Computed values

crystal & case & method & closest nonbonded contact between adsorbate H and surface F [Å] & largest change in Br-H bond length on adsorption [Å] \\
\hline
HBr adsorbed on α-quartz SiO2(0001) with 9.7 F per nm² & coverage 0.70 per nm², intact & r2SCAN+rVV10 & 2.27 & 0.001 \\